Hf₂NiSi₂ (No. 12) / r²SCAN+rVV10 (remark: doubtful: the average over energy may be far from the value at the Fermi level itself, and can even change the other way) / near-Fermi-level density of states (DOS, window half-width ≈ 0.4 eV): 0.462 states/eV per atom
Mg2In5Bi (Pbam) / LDA / near-Fermi-level density of states (DOS, window half-width ≈ 0.4 eV): 0.440 states/eV per atom
Y3Pd12In (P4/mmm), neutral Pd-on-Y antisite (site 1 of 2), 32-atom cell / PBEsol / near-Fermi-level density of states (DOS, window half-width ≈ 0.4 eV): 0.733 states/eV per atom
RbWCl6 (R-3m) / r²SCAN+rVV10 (remark: doubtful: the cells may be in different spin or electronic states, so their differences needn't come from the stated change) / near-Fermi-level density of states (DOS, window half-width ≈ 0.4 eV): 0.887 states/eV per atom
MnFeCo3PtNi2 (P2/m) / AM05 / near-Fermi-level density of states (DOS, window half-width ≈ 0.4 eV): 1.187 states/eV per atom / spin polarization around the Fermi energy: -30.91 % / largest on-site spin moment: 3.202 μB
2H-NbS₂ / GFN1-xTB (tight binding) (remark: doubtful: it relaxed to a cell whose proportions differ from the given one's by over 8%) / near-Fermi-level density of states (DOS, window half-width ≈ 0.4 eV): 1.020 states/eV per atom
FeCoPtNi (Pmmm), Cu substituting for Co, 12.5% Cu / PBEsol / near-Fermi-level density of states (DOS, window half-width ≈ 0.4 eV): 0.840 states/eV per atom / spin polarization around the Fermi energy: -37.94 % / total spin magnetic moment of the cell: 42.98 μB / largest on-site spin moment: 2.881 μB
CCoCr₂Y (No. 123) / HSE06 (remark: doubtful: it relaxed to a cell whose proportions differ from the given one's by over 8%) / near-Fermi-level density of states (DOS, window half-width ≈ 0.4 eV): 0.246 states/eV per atom / spin polarization around the Fermi energy: -11.78 % / largest on-site spin moment: 2.851 μB
Sb₃Sn (No. 166), point defect Pb_Sb, on 1 of 24 sublattice sites / HSE06 / near-Fermi-level density of states (DOS, window half-width ≈ 0.4 eV): 0.298 states/eV per atom
Pt₄Th₃ (No. 148), point defect V_Pt[0] (site 2 of 3), cell size N_atoms = 28 / MS-PBEl / near-Fermi-level density of states (DOS, window half-width ≈ 0.4 eV): 0.651 states/eV per atom
MgPt₂SrZn (No. 119), point defect Y_Sr, on 1 of 5 sublattice sites / r²SCAN / near-Fermi-level density of states (DOS, window half-width ≈ 0.4 eV): 0.360 states/eV per atom
Al₈Pt₂₃Sn (No. 123) / optB88-vdW / near-Fermi-level density of states (DOS, window half-width ≈ 0.4 eV): 0.434 states/eV per atom
Bi₅TeY₆ (No. 12) / PBEsol / near-Fermi-level density of states (DOS, window half-width ≈ 0.4 eV): 0.234 states/eV per atom / VRH shear modulus G: 35.10 GPa / E_VRH: 88.35 GPa / Hill-averaged Poisson ratio: 0.258 / longitudinal sound velocity vl (polycrystalline): 3.700 km/s / transverse sound velocity vt of the polycrystalline aggregate: 2.112 km/s
C₅Hf₄Nb (No. 12), point defect Ti_Hf (site 1 of 2), on 1 of 12 sublattice sites / HISS / near-Fermi-level density of states (DOS, window half-width ≈ 0.4 eV): 0.143 states/eV per atom
Cu₉NiPt₂ (No. 65) / HSE06 / near-Fermi-level density of states (DOS, window half-width ≈ 0.4 eV): 0.291 states/eV per atom
InTeZr (No. 129) / LDA / near-Fermi-level density of states (DOS, window half-width ≈ 0.4 eV): 0.576 states/eV per atom
InSr₆Zn (No. 12), point defect Y_Sr (12-fold site), on 1 of 24 sublattice sites / BEEF-vdW / near-Fermi-level density of states (DOS, window half-width ≈ 0.4 eV): 1.016 states/eV per atom
AsO₆PbPt (No. 149) / r²SCAN+rVV10 / near-Fermi-level density of states (DOS, window half-width ≈ 0.4 eV): 0.327 states/eV per atom
CdI2-type HfTe₂, point defect Sn_Te, on 1 of 18 sublattice sites / MS0 / near-Fermi-level density of states (DOS, window half-width ≈ 0.4 eV): 0.334 states/eV per atom
ε-OTi, point defect Na_Ti (6-fold site), on 1 of 18 sublattice sites / OFR2 / near-Fermi-level density of states (DOS, window half-width ≈ 0.4 eV): 0.224 states/eV per atom
Al₃Co₄Hf (No. 123) / PBEsol / near-Fermi-level density of states (DOS, window half-width ≈ 0.4 eV): 0.587 states/eV per atom / spin polarization around the Fermi energy: 12.05 % / largest on-site spin moment: 0.208 μB
GaIn₆SeTe₆ (No. 8), point defect Ga_Te[0] (site 1 of 6), cell size N_atoms = 42 / r²SCAN / near-Fermi-level density of states (DOS, window half-width ≈ 0.4 eV): 0.333 states/eV per atom
Al₄ScTi₂ (No. 139), point defect Ti_Sc[0], cell size N_atoms = 28 / vdW-DF2 / near-Fermi-level density of states (DOS, window half-width ≈ 0.4 eV): 0.933 states/eV per atom
Al₅Ru₆Ti (No. 65) / r²SCAN / near-Fermi-level density of states (DOS, window half-width ≈ 0.4 eV): 0.695 states/eV per atom